DFT results

Calculations on Al(acac) adsorbed on Al/Ru-terminated RuAl(110) (acac: acetylacetonate) with rev-vdW-DF2 (remark: this method missed its lab check) yield a formation energy (against Al(s), CH4(g), H2O(g) and H2(g)) of 2.05 eV. With r2SCAN on HSE06 geometries, we obtain for a pair made of a hydrogen interstitial and a magnesium dopant on a hafnium site in polar orthorhombic HfO$_{2}$ (space group Pca2$_{1}$) (charge 0, spin 1/2, about C1 symmetry, nucleus: O with 2 Hf at 2.00 to 2.09 Å and 1 Mg at 2.13 Å, 2.64 Å from the atom with the most spin) (remark: this charge is never the stable one; the electron may be partly the host's own; in a test radical the isotropic part was over 25% off the all-electron value) an isotropic ¹⁷O hyperfine coupling a of -13.3 MHz and an axial ¹⁷O hyperfine coupling b (A∥ = a + 2b) of -12.5 MHz. With rev-vdW-DF2, we obtain for the transition state for diffusion of O into the Pt(111) surface (the most weakly bound atom of an adsorbed layer of 10.6 O atoms/nm² (5 per cell), with the others left on the surface, between its most stable site up to 2.15 Å deep and that 2.15 to 4.3 Å deep) (remark: the layer reconstructs the surface, and other reconstructions may be lower; the saddle leads to a state with a displaced host atom) a largest displacement of a host atom (in the cell, from all its O atoms together) of 1.58 Å and a strain energy of the host lattice (in the cell, from all its O atoms together) of 4.45 eV. Calculations on MoCl$_{4}$* → MoCl$_{3}$* + Cl* on Mo(321) precovered with 5.4 Al/nm² (slab cell with a surface area of 1.11 nm²) with rev-vdW-DF2 (remark: this method missed its lab check on clean surfaces' barriers; it may split as it lands) yield an activation barrier from the adsorbed reactant of 0.10 eV.